DFT results

| Crystal | Space group | System | Theory | Remark | Result |
|---|---|---|---|---|---|
| amorphous In-Ga-Zn oxide (In:Ga:Zn = 1:4:1) | - | O atom (bonded to 2 Ga and 1 Zn; 2.65 Å from the defect) at an O vacancy (charge 0; the missing O was bonded to 2 Ga and 1 Zn; nearest metals Ga at 1.5 Å, Ga at 1.6 Å, Zn at 2.7 Å, Ga at 3.0 Å and Ga at 3.5 Å) | DFT (r2SCAN) | not checked against measurements; a learned potential made the glass; with the core hole its sign may differ | initial-state O 1s core-level shift (CLS) from the mean O binding energy in the defect-free film 0.14 eV; O 1s binding energy shift in the initial-state approximation, relative to the same atom without the defect 0.55 eV |
| SiH3SiHSiH3 adsorbed on Si-terminated tetragonal MoSi2(112) precovered with 3.6 (Cp) per nm² | - | 1.65 nm² of surface per periodic cell | rev-vdW-DF2 | this method missed its lab check on clean surfaces; the layer rearranges into a higher form than its reference, and a lower one may exist; the search may have missed a lower arrangement of the layer | formation energy referenced to gas-phase SiH<sub>4</sub> and H<sub>2</sub> 0.27 eV |
| bilayer of GaSe-type Ga2SSe (Se-Ga-Ga-S from the bottom) on ZrS2 in AbC BccB stacking | - | stacking listed bottom to top, anions in uppercase, layers strained to a common in-plane lattice constant | DFT (LDA) | not checked against measurements | E<sub>VBM</sub> − E<sub>vac</sub> (top side) -6.189 eV; E<sub>CBM</sub> w.r.t. the vacuum above the top surface -5.677 eV |
| interstitial B in the subsurface of Co/Si-terminated CoSi<sub>2</sub>(110) | - | B areal density 1.2 nm⁻², energetically preferred site in the top 2.15 Å of the solid | rev-vdW-DF2 | a host atom moved far off its site | max. host atom displacement 1.31 angstrom; strain energy in the host matrix 1.24 eV |
| CH<sub>3</sub>CH<sub>2</sub>I* → CH<sub>3</sub>CHI* + H* on Rh(111) precovered with 5.0 I/nm² | - | 1.01 nm² of surface per periodic cell | harmonic transition-state theory on r²SCAN+rVV10//rev-vdW-DF2 | the same calculation in rev-vdW-DF2 missed its lab check on clean surfaces' barriers; the slab's lower magnetic state isn't used | decadic logarithm of the forward rate coefficient in s⁻¹ at 200 °C 2.9; decadic logarithm of the forward rate coefficient in s⁻¹ at 300 °C 4.6; decadic logarithm of the forward rate coefficient in s⁻¹ at 400 °C 5.7; log10 of the site-normalized backward rate constant in s⁻¹ at unit coverages, 300 °C 6.2; log10 of the reactive uptake coefficient at 300 °C, excluding site blocking by the layer -6.2 |
| cubic gallium monoarsenide | - | O-Si pair (O<sub>As</sub>–Si<sub>Ga</sub>), charge -1, spin 1/2, about Cs symmetry, nucleus: As with 4 Ga at 2.43 to 2.53 Å, 2.53 Å from the atom with the most spin, mean of 2 alike | PBEsol on HSE06 geometries | this charge is never the stable one; not a gapped ground state in this method | eQV_zz/h at the ⁷⁵As nucleus -32.6 MHz; Voronoi spin population of the atom 0.030 electrons |
| argutite (germanium(IV) oxide) | - | substitutional Cd impurity at the Ge site (Cd<sub>Ge</sub>), charge 0, spin 1, about D2h symmetry, nucleus: Ge with 6 O at 1.87 to 1.89 Å, 3.46 Å from the atom with the most spin, mean of 4 alike | PBEsol on HSE06 geometries | not a gapped ground state in this method | e²qQ/h of ⁷³Ge 12.0 MHz; Voronoi spin population of the atom -0.001 electrons |
| Bi<sub>3</sub>SbTe<sub>6</sub> | R-3m, rhombohedral | F at an interstitial site (F<sub>i</sub>), ordered alloy | r²SCAN+rVV10 | - | fluorine Bader net charge at a total defect charge of +1 -0.80 e; fluorine Bader net charge at a total defect charge of -1 -0.83 e |